Calculated properties

second saddle point on the pathway for aqueous-phase Si–N cleavage by H$_{3}$PO$_{4}$ in a Si(OH)$_{3}$–NHSiH$_{3}$ cluster representing silicon nitride, 3 further explicit waters, etchant at 1 mol/L, associative path; at this point: Si-N breaks
functional: ωB97M-V/SMD//B3LYP-D4
WBI(Si–N_leaving): 0.16
IAO partial charge of the central Si: 1.91 e
charge of the departing N atom in the intrinsic atomic orbital basis: -0.99 e